DFT results

HSE06 run on an N vacancy near the interface of Al2O3 on Al0.25Ga0.75N(0001), 6.1 Å into the Al0.25Ga0.75N from interface 2, the N face, (000-1), of Al0.25Ga0.75N against Al2O3, at a site bonded to 1 Al + 3 Ga (remark: one site in one model) finished: net spin moment, q = +3 = 0.00 Bohr magnetons, shortest Ga-Ga distance across the vacancy in charge state +3 = 3.88 Å